Calculated properties

[HSE06 ΔSCF on r2SCAN+rVV10 geometries] monoclinic HfO₂(001) after fluorination, with 7.6 F atoms/nm² in bridge sites, C atom (in C5HF6O2; bonded to 3 F and C; C-F 1.33 to 1.34 Å, C-C 1.54 Å) of reacted hexafluoroacetylacetone (enol) (split into C5HF6O2 (on Hf) and H (on O)), surface coverage 0.95 nm⁻² (remark: its lab check passed, but had no case like this; one of several forms of this termination; the surface is metastable, as it has a lower form; other products may be lower): C 1s binding energy (referenced to the vacuum level of the adsorbate-free surface, calibrated to one measured line) = 298.32 eV
[ωB97X-D3(BJ)] CuI + Al(C₂H₅)₃ → Cu(C₂H₅) + Al(C₂H₅)₂I (gas-phase ligand exchange): R_Cu–I (reacting bond in reactant 1) = 2.37 Å, BO_Mayer(Cu–I) of the reacting bond in reactant 1 = 1.04, Cu partial charge in the first reactant (Hirshfeld scheme) = 0.36 e, r(Al-C) for the reacting bond of reactant 2 = 1.96 Å, Al-C Mayer BO (reacting bond, reactant 2) = 1.03, Hirshfeld partial charge on the Al atom of the second reactant = 0.57 e